With r²SCAN on r²SCAN+rVV10 geometries, we obtain for the reaction Si-N + NH3 → Si-NH2 + H-N of one molecule with one Si-N bond in vitreous Si2N2O (lowest found in a search over such bonds) (remark: the same calculation in r2SCAN+rVV10 missed its lab check on reaction energies; a learned potential made the glass) a reaction energy (from the free gas and the empty glass, negative if favourable) of -0.86 eV.
With rev-vdW-DF2//r²SCAN+rVV10, we obtain for the reaction O-H* + MoO2Cl2 → O-MoO2Cl* + HCl at a full inhibitor layer of pyrrole (bound by pyrrole + OH* → C4H4N* + H2O; 2.7 per nm²), less one molecule per cell, on a-Al2O3 with a surface OH coverage of 7.2 per nm² (1.11 nm² cell) (remark: not checked against measurements; one patch of a glass that a learned potential made; the slab has a lower form) a reaction energy (from the separated reactants to the adsorbed products) of -0.55 eV and a reaction energy (from the separated reactants to the separated products) of -0.04 eV.
Calculations on the reaction Zr(NMe2)4 → C8H23N4Zr* + H* (by C-H scission; Zr(NMe2)4 = tetrakis(dimethylamido)zirconium) at a full inhibitor layer of (dimethylamino)trimethylsilane (bound by SiMe3(NMe2) → SiC5H14N* + ½ H2; 2.0 per nm²) on bare (110) face of tungsten (1.48 nm² cell) with optB88-vdW//r²SCAN+rVV10 (remark: not checked against measurements; a product has no bond to the surface, and might desorb; the inhibitors move aside, over an unknown barrier) yield a reaction energy (from the separated reactants to the adsorbed products) of -0.01 eV.
With optB88-vdW//rev-vdW-DF2, we obtain for the reaction SiHCH3* → SiCH3* + H* on Si-terminated Mo3Si(110) (remark: not checked against measurements) a reaction energy (each species adsorbed separately) of 0.31 eV.